Calculated properties

At the DD-PBE0 on HSE06 geometries level, the scandium–vacancy complex (Sc_Al–V_N) in aluminum nitride AlN (charge -1, spin 1, about Cs symmetry, nucleus: Al with 4 N at 1.89 to 1.90 Å, 4.84 Å from the atom with the most spin) (remark: the isotropic part lacks core polarization) shows a ²⁷Al isotropic hyperfine coupling constant of 8.00 MHz and a ²⁷Al anisotropic hyperfine constant b (A∥ = a + 2b) of 0.71 MHz. According to DD-PBE0 on HSE06 geometries, the fluorine–nitrogen complex (F_O–N_O) in theta-Al₂O₃ (charge -1, spin 1/2, on the O site with 3 Al at a mean 1.83 Å and the O site with 4 Al at a mean 1.93 Å, about C1 symmetry, nucleus: Al with 6 O at 1.78 to 2.04 Å, 3.23 Å from the atom with the most spin) (remark: this charge is never the stable one; the isotropic part lacks core polarization) has a ²⁷Al isotropic hyperfine coupling constant of 76.0 MHz and a ²⁷Al anisotropic hyperfine constant b (A∥ = a + 2b) of 2.89 MHz.